Computed values

A neutral silicon monovacancy (VSi) (site 1 of 5) in Zr2Ti6Si7Ge (Cm, no. 8) (32-atom supercell) was studied in hybrid DFT (HSE06), where its density of states within about 0.4 eV of the Fermi energy equals 0.389 states/eV per atom.

L12 AuCu3 (Pm-3m) was studied in DFT (LDA), where its density of states within about 0.2 eV of the Fermi energy equals 0.243 states/eV per atom and its mean Fermi velocity ⟨vF⟩ equals 9.068 10⁵ m/s.

In the lab, CV2 (P-3m1) shows a = 2.906, c = 4.597 Å (Mo2C type, pseudohexagonal). CV2 (P-3m1, no. 164) was studied in DFT (r2SCAN), where its cell parameter a equals 2.877 Å and its c lattice constant equals 4.502 Å.

CrAu3 (I4/mmm, no. 139) was studied in DFT (PBEsol), where its cell parameter a equals 4.070 Å and its c lattice constant equals 15.85 Å.

Al2PAs (C222, no. 21) was studied in DFT (r2SCAN), where its cell parameter a equals 5.580 Å, its length of lattice vector b equals 16.73 Å and its c lattice constant equals 5.572 Å.

VCo3Ni4 (I4/mmm, no. 139) was studied in DFT (PBEsol) (remark: without LO-TO splitting), where its highest phonon wavenumber at q = 0 (without LO–TO splitting) equals 284 cm-1.

A neutral hafnium-on-tantalum antisite (HfTa) in Hf3Ta2C5 (C2/m, no. 12) (30-atom supercell, referenced to the pure elements) was studied in DFT (r2SCAN), where its defect formation enthalpy ΔHf equals -0.7 eV.

a Ti2TaMn3(110) slab (P4/mmm, no. 123) (slab thickness = 4.2 Å) was studied in DFT (PBEsol), where its E_vac − EF equals 4.2 eV.